DFT results

DD-RSH-CAM predicts that Re replacing Sn in inverse spinel Zn2SnO4 (P4_122) has a distance between Re and its nearest neighbor O in the 0 charge state of 2.00 Å and a displacement of Re from the lattice site in charge state 0 of 0.03 Å.